Compound & Symmetry & System & Method & Remark & Workfunction [eV] \\
\hline
Ni$_{2}$In$_{3}$(0001) surface & P$\bar{3}$m1 & 15.7 Å film & LDA & - & 4.5 \\
LaTiGe$_{2}$(001) surface & Cmcm & 4.1 Å film & r²SCAN & - & 3.2 \\
SrPtZnGa(11$\bar{2}$0) surface & R3m & 8.7 Å film & r2SCAN+SOC & - & 3.6 \\
SrCuNiAs2 & I-4m2 & (100) surface, 8.3 Å film & GGA-PBE & - & 3.7 \\
NiSi$_{2}$P$_{3}$ & - & film with its surfaces parallel to the (010) planes, about 11 Å thick (on the ordered crystal's own axes) & rev-vdW-DF2 & - & 5.7 \\
HfSeTe & P3m1 & isolated sheet, 2 layers & LDA & doubtful & 5.1 \\
CuAu-type LiBi(110) surface & - & 18.8 Å film & AM05 & doubtful: the k-mesh, or the interpolation on it, may be too coarse & 3.6 \\
S-MgCuAl$_{2}$(010) surface & - & 13.8 Å film & PBE+D4 & - & 3.7 \\
NbWMo(010) surface & Fmm2 & 6.8 Å film & GGA-PBE & - & 4.9 \\
VPtSi(110) surface & F$\bar{4}$3m & 6.1 Å film & GGA-PBEsol & - & 4.7 \\
AlCu(10$\bar{1}$1) surface & R$\bar{3}$m & 4.8 Å film & rev-vdW-DF2 & - & 4.7 \\
PtTe$_{2}$ & - & point defect P$_{Te}$ in a sheet, 7.14% P & LDA & doubtful & 4.8 \\
La$_{3}$Mg(111) surface & Pm$\bar{3}$m & 11.6 Å film & optB88-vdW & - & 2.5 \\
Fe$_{2}$AsCl & P4mm & isolated sheet, 3 layers & LDA & doubtful & 4.8 \\
ZrN & - & (10-10) film, about 8 Å thick, with Hf for the outermost Zr & GGA-PBEsol & - & 3.7 \\
HfMoCN(11$\bar{2}$0) surface & P3m1 & 7.4 Å film & LDA & - & 3.9 \\